Calculated properties

Within r2SCAN+rVV10, GaSbBr (space group P-3m1) (on the lattice of GaSbI) is found to have a density of electronic states g(E) within roughly 0.2 eV on either side of the Fermi level of 0.446 states/eV per atom.
SbAs (space group No. 160) ([11-20], [0001] shear strain component = +4.5%) was studied in DFT-r2SCAN, where its density of electronic states g(E) within roughly 0.2 eV on either side of the Fermi level equals 0.080 states/eV per atom, its strain energy per atom equals 5.601 meV per atom and its shear component of the stress tensor equals 1.504 GPa.
Within vdW-DF-cx, the iron arsenide FeAs (space group No. 62) (keeping the FeP lattice) (remark: doubtful) is found to have a density of electronic states g(E) within roughly 0.2 eV on either side of the Fermi level of 0.329 states/eV per atom.
ReSSe (space group R3m) was studied in RPBE, where its density of electronic states g(E) within roughly 0.2 eV on either side of the Fermi level equals 0.689 states/eV per atom and its average v_F equals 3.530 10⁵ m/s.
Within DFT-PBE, the barium iron cobalt arsenide BaFeCoAs2 (space group No. 119) (biaxially strained by -1.2% in the (100) plane) is found to have a density of electronic states g(E) within roughly 0.2 eV on either side of the Fermi level of 0.565 states/eV per atom, a strain energy per atom of 2.915 meV per atom and a ⟨σ_∥⟩ (tension positive) of -1.899 GPa.
Within DFT-r2SCAN, the Hg-Au-Bi compound Hg2AuBi (space group No. 216) is found to have a density of electronic states g(E) within roughly 0.2 eV on either side of the Fermi level of 0.520 states/eV per atom and an average v_F of 8.150 10⁵ m/s.
Within DFT-r2SCAN, InGaSe3 (space group P63/mmc) (on the lattice of InGaS3) (remark: doubtful) is found to have a density of electronic states g(E) within roughly 0.2 eV on either side of the Fermi level of 0.010 states/eV per atom.
the Fe-Pt compound Fe5Pt2 (space group No. 12) was studied in DFT-PBEsol, where its density of electronic states g(E) within roughly 0.2 eV on either side of the Fermi level equals 0.997 states/eV per atom, its spin polarization near the Fermi level equals -52.09 % and its maximum local spin moment equals 2.695 Bohr magnetons.
GaBiPSb (space group No. 25) (keeping the InGaPSb lattice) was studied in DFT (LDA), where its density of electronic states g(E) within roughly 0.2 eV on either side of the Fermi level equals 0.330 states/eV per atom and its average v_F equals 5.755 10⁵ m/s.
Within r2SCAN+rVV10, the hafnium nitride HfN (space group No. 186) is found to have a density of electronic states g(E) within roughly 0.2 eV on either side of the Fermi level of 0.694 states/eV per atom and an average v_F of 3.766 10⁵ m/s.
the hafnium tantalum germanide HfTa2Ge6 (space group No. 21) ((100) plane strained biaxially by -3%, remaining dimensions unchanged) was studied in DFT-r2SCAN, where its density of electronic states g(E) within roughly 0.2 eV on either side of the Fermi level equals 0.222 states/eV per atom, its strain energy per atom equals 43.40 meV per atom and its ⟨σ_∥⟩ (tension positive) equals -14.94 GPa.
Sr2RuTaO6 (space group P4/mmm) (+0.8% biaxial strain in the (001) plane) was studied in DFT-PBEsol, where its density of electronic states g(E) within roughly 0.2 eV on either side of the Fermi level equals 0.307 states/eV per atom, its spin polarization near the Fermi level equals -20.83 %, its maximum local spin moment equals 0.724 Bohr magnetons, its strain energy per atom equals 2.087 meV per atom and its ⟨σ_∥⟩ (tension positive) equals 3.551 GPa.
Within DFT-PBEsol, In2PSb (space group P3m1) (remark: doubtful) is found to have a density of electronic states g(E) within roughly 0.2 eV on either side of the Fermi level of 0.052 states/eV per atom.
the Mo-Fe-In compound MoFeIn (space group No. 107) was studied in LAK, where its density of electronic states g(E) within roughly 0.2 eV on either side of the Fermi level equals 0.511 states/eV per atom, its average v_F equals 4.314 10⁵ m/s, its spin polarization near the Fermi level equals -20.93 % and its maximum local spin moment equals 2.429 Bohr magnetons.
Within LAK, WMoN2 (space group P-3m1) is found to have a density of electronic states g(E) within roughly 0.2 eV on either side of the Fermi level of 0.417 states/eV per atom and an average v_F of 7.638 10⁵ m/s.
the hafnium tungsten molybdenum nitride Hf2WMoN4 (space group No. 12) (+2.4% [010] uniaxial strain) was studied in DFT-r2SCAN, where its density of electronic states g(E) within roughly 0.2 eV on either side of the Fermi level equals 0.258 states/eV per atom, its strain energy per atom equals 7.699 meV per atom and its uniaxial stress (+ tensile, − compressive) equals 9.241 GPa.
Within WC, the Mo-Ga compound MoGa4 (space group No. 71) (remark: doubtful) is found to have a density of electronic states g(E) within roughly 0.2 eV on either side of the Fermi level of 0.245 states/eV per atom.
the niobium molybdenum sulfide NbMoS4 (space group No. 187) (-1% [1-100] uniaxial strain) was studied in PBE+D3(BJ), where its density of electronic states g(E) within roughly 0.2 eV on either side of the Fermi level equals 0.425 states/eV per atom.
TaWSe2Te2 (space group No. 187) (+1.6% [1-100] uniaxial strain) was studied in rev-vdW-DF2, where its density of electronic states g(E) within roughly 0.2 eV on either side of the Fermi level equals 0.549 states/eV per atom, its strain energy per atom equals 2.299 meV per atom and its uniaxial stress (+ tensile, − compressive) equals 2.070 GPa.
the Ir-Co compound Ir3Co7 (space group No. 156) (P = 5 GPa) was studied in DFT-PBEsol (remark: doubtful: the cell isn't fully relaxed), where its density of electronic states g(E) within roughly 0.2 eV on either side of the Fermi level equals 0.916 states/eV per atom, its spin polarization near the Fermi level equals -27.64 % and its maximum local spin moment equals 1.728 Bohr magnetons.
the titanium platinum nickel silicide TiPtNi2Si4 (space group No. 6) (P = 5 GPa) was studied in DFT (LDA) (remark: doubtful: the average over energy may be far from the value at the Fermi level itself, and can even change the other way), where its density of electronic states g(E) within roughly 0.2 eV on either side of the Fermi level equals 0.553 states/eV per atom.
Within SCAN, the Ni-Cu-Al compound NiCuAl2 (space group No. 156) is found to have a density of electronic states g(E) within roughly 0.2 eV on either side of the Fermi level of 0.396 states/eV per atom and an average v_F of 5.822 10⁵ m/s.
VMnAsP (space group No. 156) (P = 6 GPa) was studied in DFT-PBEsol, where its density of electronic states g(E) within roughly 0.2 eV on either side of the Fermi level equals 0.693 states/eV per atom, its average v_F equals 2.315 10⁵ m/s, its spin polarization near the Fermi level equals 11.02 % and its maximum local spin moment equals 1.596 Bohr magnetons.
A nanosheet of molybdenum vanadium sulfide MoVS4 (uniaxial strain of +2% in the sheet plane, transverse to the shortest primitive vector) was studied in DFT-r2SCAN, where its density of electronic states g(E) within roughly 0.2 eV on either side of the Fermi level equals 0.450 states/eV per atom, its strain energy per atom equals 3.893 meV per atom and its in-plane uniaxial stress (+ tensile, − compressive) equals 2.165 N/m.
the tantalum tungsten nitride Ta2WN3 (space group No. 189) was studied in DFT-r2SCAN, where its density of electronic states g(E) within roughly 0.2 eV on either side of the Fermi level equals 0.444 states/eV per atom.
LiMg2Ga (space group Fm-3m) was studied in PBE+D3(BJ), where its density of electronic states g(E) within roughly 0.2 eV on either side of the Fermi level equals 0.256 states/eV per atom and its average v_F equals 6.607 10⁵ m/s.
Within DFT-PBEsol, Nb2Ta2Si3Ge (space group No. 6) is found to have a density of electronic states g(E) within roughly 0.2 eV on either side of the Fermi level of 0.397 states/eV per atom.
Within DFT (LDA), GeBiSbTe4 (space group No. 160) ((0001) plane strained biaxially by +1.6%, remaining dimensions unchanged) is found to have a density of electronic states g(E) within roughly 0.2 eV on either side of the Fermi level of 0.168 states/eV per atom.
Within DFT-PBEsol, NaCl-type YSb is found to have a density of electronic states g(E) within roughly 0.2 eV on either side of the Fermi level of 0.147 states/eV per atom.
the tantalum tungsten sulfide TaWS4 (space group No. 187) was studied in LAK, where its density of electronic states g(E) within roughly 0.2 eV on either side of the Fermi level equals 0.364 states/eV per atom.
Within DFT-PBEsol, the cesium thallium manganese fluoride Cs2TlMnF6 (space group No. 225) is found to have a density of electronic states g(E) within roughly 0.2 eV on either side of the Fermi level of 0.342 states/eV per atom, a spin polarization near the Fermi level of 100 % and a maximum local spin moment of 3.639 Bohr magnetons.
Mn6AlGaC2 (space group Fm-3m) was studied in optB88-vdW, where its density of electronic states g(E) within roughly 0.2 eV on either side of the Fermi level equals 0.761 states/eV per atom, its spin polarization near the Fermi level equals -39.37 % and its maximum local spin moment equals 1.324 Bohr magnetons.